DFT results

| Formula | Symmetry | System | Functional | Remark | Result | measured |
|---|---|---|---|---|---|---|
| WC-type zirconium monotelluride | - | Sr_{Zr} center, 1 in 18 | DFT-HSE06 | - | energy of substitution 0.83 eV | - |
| ordered PbSe0.5Te0.5 | R3m | (11-20) surface, 4.3 Å film | SOGGA | - | surface energy 0.30 J m⁻² | - |
| CaCdPH | P6_3mc | v_{Cd}^{0} center, 32-atom cell | PBEsol+D3 | doubtful: the moment doesn't fit the electron count, so bands are partly filled on this k-mesh | calculated largest spacing between adjacent energy levels near the Fermi level 1.131 eV; calculated electronic gap between occupied and empty levels 0.000 eV | - |
| Ba2Au6ZnGa | R-3m | Si_{Ga} center, 1 in 4 | HSE12s | - | near-Fermi-level density of states (DOS, window half-width ≈ 0.4 eV) 0.378 states/eV per atom | - |
| ordered MoS1.4Se0.2Te0.4 | - | I_{Te} center (site 2 of 2) in a sheet, 25% I | DFT-r2SCAN | - | vertical height h between the lowest and highest atoms 4.179 Å; mean distance between the dopant and its 3 nearest neighbours 2.865 Å; relative variation of the area per atom 0.330 % | - |
| ordered Zn0.5Hg0.5Se | Cm | - | DFT-r2SCAN | - | hole conductivity effective mass (directional harmonic mean) 0.137 m_e; G_Hill 19.31 GPa; VRH Young's modulus 51.97 GPa; ZnSe–HgSe mixing energy (P63mc endmembers as reference) 21.70 meV atom⁻¹; Poisson's ratio from the Hill-averaged bulk and shear moduli 0.346; longitudinal wave speed cL in a polycrystal 3.475 km/s | - |
| LaTiO3 (lanthanum titanium trioxide) | R-3c | O_{i}^{0} center, 30-atom cell | DFT-PBEsol | - | near-Fermi-level density of states (DOS, window half-width ≈ 0.4 eV) 0.358 states/eV per atom | - |
| CsAsS3 | Immm | - | DFT-r2SCAN | doubtful | hole conductivity effective mass (directional harmonic mean) 1.350 m_e | - |
| Ca2Au2Zn | P4/mbm | - | DFT-PBEsol | without LO-TO splitting | highest optical phonon frequency at Γ 240 cm-1 | - |
| PbSnTe2 | - | thin (11-20)-oriented layer, about 9 Å thick ({110} on the underlying cubic axes) | DFT-r2SCAN | - | calculated Eg (direct) 0.826 eV | - |
| Ga3AlNP3 | R3m | v_{P}^{0} center (site 3 of 3), 32-atom cell | optPBE-vdW | - | near-Fermi-level density of states (DOS, window half-width ≈ 0.4 eV) 0.111 states/eV per atom | - |
| Ga2Al2BAs5 | R3m | Si substituting for Al (site 2 of 2), 1 in 8 | DFT-PBEsol | doubtful | energy of substitution 1.37 eV | - |
| full-Heusler Co2MnGa | - | - | N12 | - | near-Fermi-level density of states (DOS, window half-width ≈ 0.4 eV) 0.675 states/eV per atom; spin polarization near the Fermi level 62.36 %; maximum spin magnetic moment on a single atom 2.605 Bohr magnetons | ordered moment 3 μB (L21, for Mn) |
| Au2Pd3Sn2 | C2/m | (001) surface, 13.1 Å film | DFT-PBEsol | - | surface energy 1.01 J m⁻² | - |
| ordered Cd0.625Hg0.375Se0.75Te0.25 | P1 | v_{Te}^{0} center (next to 2 Cd and 2 Hg), 32-atom cell, from the pure elements | DFT-r2SCAN | - | E_f 1.81 eV | - |
| ordered Zr0.5Ti1.5VC3 | C2/m | - | GAM | doubtful: it includes the strain energy of another functional's geometry | E_f -0.08 eV atom⁻¹ | - |
| YSc4Ir5 | P4/mmm | (110) surface, 9.1 Å film | DFT-r2SCAN | - | surface energy 1.98 J m⁻² | - |
| MoPtNi2 | Pnma | Mo_{Ni}^{0} center (site 2 of 2), 32-atom cell | DFT-r2SCAN | - | near-Fermi-level density of states (DOS, window half-width ≈ 0.4 eV) 0.755 states/eV per atom | - |
| HfZrRuRh | F-43m | (110) surface, 6.9 Å film | DFT-HSE06 | doubtful | near-Fermi-level density of states (DOS, window half-width ≈ 0.2 eV) 0.426 states/eV per atom | - |
| ZrAuGa | P63mc | (11-20) surface, 4.4 Å film | HSE03 | doubtful: it includes the strain energy of another functional's geometry | surface energy 1.56 J m⁻² | - |
| Y8PtGe3Te4 | R-3m | - | optB88-vdW | - | near-Fermi-level density of states (DOS, window half-width ≈ 0.4 eV) 0.439 states/eV per atom | - |
| Ni2CuSn4 | R-3m | (10-11) surface, 3.6 Å film | DFT (LDA) | - | work function 4.35 eV | - |
| ordered HfSnS2.5Se1.5 | Pm | v_{Se}^{0} center (site 3 of 3), 24-atom cell | DFT-r2SCAN | doubtful: the moment doesn't fit the electron count, so bands are partly filled on this k-mesh | net spin magnetic moment per cell 1.335 Bohr magnetons; maximum spin magnetic moment on a single atom 0.215 Bohr magnetons | - |
| NaNiO2 (sodium nickel dioxide) | Pmmn | (100) surface, 8.4 Å film | DFT-PBEsol | doubtful | surface energy 2.09 J m⁻² | - |